{"compound": "magnesium monoxide (MgO)", "space_group": "Fm3̄m", "system": "titanium–scandium complex (Ti_Mg–Sc_Mg), in its lowest form at each charge", "method": "DD-r2SCAN", "remark": "the supercell may bias an open shell's anisotropy; not checked against measurements", "lower bound over defect orientations of the formation energy change per unit tensile biaxial strain in the (001) plane, charge +1, Fermi level at VBM [meV/%]": -130, "maximum dE_f/dε over defect orientations for biaxial tensile strain in the (001) plane, q = +1, EF at the VBM [meV/%]": -129, "rate of change of the formation energy with uniaxial-stress tensile strain along [110], q = +1, Fermi energy at the valence band edge, lowest value over orientations [meV/%]": -74, "max. dE_f/dε over orientations (uniaxial stress ∥ [110], tensile ε > 0, q = +1, EF = E_VBM) [meV/%]": -47}
{"compound": "alpha-quartz silicon(IV) oxide", "space_group": "P3₂21", "system": "germanium–carbon complex (Ge_Si–C_O), in its lowest form at each charge", "method": "DD-r2SCAN", "remark": "the supercell may bias an open shell's anisotropy; not checked against measurements", "formation energy sensitivity to equibiaxial tensile strain in the (001) plane for the defect with charge 0, ∂E_form/∂ε [meV/%]": -58, "strain derivative of the defect formation energy for uniaxial stress along [100] (tensile strain positive), charge state 0, minimum over defect orientations [meV/%]": -61, "highest slope of formation energy vs. tensile strain among defect orientations, uniaxial stress along [100], charge 0 [meV/%]": -4}
{"compound": "θ-aluminum(III) oxide", "system": "nitrogen–magnesium complex (N_O–Mg_Al), in its lowest form at each charge", "method": "HSE06", "remark": "the supercell may bias an open shell's anisotropy; not checked against measurements", "∂E^f/∂ε_biax, (001) plane, tensile ε > 0, q = +1, EF = VBM [meV/%]": -131, "rate of change of formation energy with axial tensile strain, stress applied along [100] only, charge +1, electron chemical potential at the valence band maximum [meV/%]": 32}
{"compound": "monoclinic hafnium(IV) oxide", "system": "copper–indium complex (Cuᵢ–In_Hf), in its lowest form at each charge", "method": "DD-r2SCAN", "remark": "the supercell may bias an open shell's anisotropy; not checked against measurements", "∂E^f/∂ε_biax, (001) plane, tensile ε > 0, q = +1, EF = VBM [meV/%]": -148, "rate of change of formation energy with axial tensile strain, stress applied along [100] only, charge +1, electron chemical potential at the valence band maximum [meV/%]": -69}